triclinic Te<sub>3</sub>SeO<sub>8</sub> (P-1), neutral oxygen vacancy, in the oxygen-rich limit | r2SCAN+rVV10 | E<sub>f</sub> 2.3 eV